DFT results

[r2SCAN+rVV10] α-cristobalite SiO2(101) with 4.9 single silanols per nm², band of the bend of OH bonded to Si (mixed with the Si-O stretch of OH bonded to Si; motion of the slab's own bonds; 2 modes per cell) at the reacting site before the step O-H* + Mo(NMe2)4 → O-Mo(NMe2)3* + HNMe2, 1.6 nm² cell: band composition (share of the assigned motion) = 60 %
[r2SCAN+rVV10] otherwise hydrogen-saturated 2×1 silicon (001) surface, band of the wag of GeH2 bonded to two Ge (one mode per cell) at the reacting site after the step Ge2H6(g) → Ge2H5* + H* (at the two atoms of one dimer (bare Ge and bare Ge)), lateral cell size 2.4 nm² (remark: the product may have lower forms): band composition (share of the assigned motion) = 74 %